Computed values

According to r²SCAN+rVV10, an Y_Al + O_N complex at the (10-10)-plane 180° domain wall in wurtzite AlN (the zigzag inversion boundary IDB*, charge +1, defect at (0.333, 0.667, 0) and (0.333, 0.667, -0.5) of the non-polar parent's cell, one defect per 93 Å² of wall) has a shortest bond of O (in its preferred domain) of 1.91 Å and a Bader charge of O (in its preferred domain) of -1.73 e.
At the r²SCAN+rVV10 level, wurtzite AlN with a V_Al–O_N pair at the 180° (10-10) domain boundary (the zigzag inversion boundary IDB*, charge -2, defect at (0.333, 0.667, 0) and (-0.333, 0.333, 0) of the non-polar parent's cell, one defect per 93 Å² of wall) shows a shortest bond of O (at its best place at the wall) of 1.80 Å, a Bader charge of O (at its best place at the wall) of -1.76 e, a shortest bond of O (in its preferred domain) of 1.80 Å and a Bader charge of O (in its preferred domain) of -1.75 e.
At the r²SCAN+rVV10 level, an Mg_Al + O_N complex at the (11-20)-plane 180° domain wall in wurtzite AlN (the armchair inversion boundary, charge 0, defect at (0.333, 0.667, 0) and (0.333, 0.667, -0.5) of the non-polar parent's cell, one defect per 107 Å² of wall) shows a shortest bond of O (in its preferred domain) of 1.90 Å and a Bader charge of O (in its preferred domain) of -1.79 e.
At the r²SCAN+rVV10 level, Mg in place of Ga paired with O in place of N at the 180° domain wall on (10-10) in wurtzite GaN (the zigzag inversion boundary IDB*, charge 0, defect at (0.333, 0.667, 0) and (0.333, 0.667, -0.5) of the non-polar parent's cell, one defect per 99 Å² of wall) shows a shortest bond of O (in its preferred domain) of 1.98 Å and a Bader charge of O (in its preferred domain) of -1.42 e.